Calculated properties

- Li$_2$CeN$_2$ (P$\bar{3}$m1, #164): r2SCAN meta-GGA gap slope with pressure 4.9 meV/GPa, calculated gap slope with log volume -0.58 eV, calculated least direct gap slope with log volume -0.40 eV, hydrostatic bulk modulus 117 GPa
- YMnO4 (I41/amd): r2SCAN+U gap slope with pressure 3.9 meV/GPa, calculated gap slope with log volume -0.52 eV, calculated least direct gap slope with log volume -1.00 eV, log moment slope with log volume 0.24, hydrostatic bulk modulus 132 GPa